Computed values

- Si(110)/LaPt5 interface: DFT (r2SCAN) specific interface energy γi -0.91 J/m^2
- Si(111)/LaPb3 interface: DFT (r2SCAN) specific interface energy γi 0.47 J/m^2
- Si(001)/ZrSi2 interface, with Au segregation: DFT (r2SCAN) specific interface energy γi 0.92 J/m^2
- c-BN(001)/ScRu interface: DFT (r2SCAN) specific interface energy γi 2.73 J/m^2
- In2AsP(110)/TaB2 interface: DFT (r2SCAN) specific interface energy γi 1.11 J/m^2
- GaP(001)/Sc3Si5 interface: DFT (r2SCAN) specific interface energy γi 0.10 J/m^2
- InAs(110)/Nb interface: DFT (r2SCAN) specific interface energy γi 0.02 J/m^2
- Ni3B on Si(001): DFT (r2SCAN) specific interface energy γi 0.08 J/m^2
- diamond(110)/RhPb interface: DFT (r2SCAN) specific interface energy γi 4.03 J/m^2
- 4H-SiC(0001)/VPd2 interface: DFT (r2SCAN) specific interface energy γi 1.15 J/m^2
- 6H-SiC(0001)/YAu interface: DFT (r2SCAN) specific interface energy γi 1.28 J/m^2
- NiGe on Si(001): DFT (r2SCAN) specific interface energy γi 0.81 J/m^2
- GaN(10-10)/La3Sn7 interface: DFT (r2SCAN) specific interface energy γi 0.86 J/m^2
- MoSi2 on Si(111), with segregated Au: DFT (r2SCAN) specific interface energy γi 1.53 J/m^2
- BeTe(110)/LaPd3 interface: DFT (r2SCAN) specific interface energy γi -0.13 J/m^2
- N-terminated diamond(001)/HfSi2 interface: DFT (r2SCAN) specific interface energy γi 1.70 J/m^2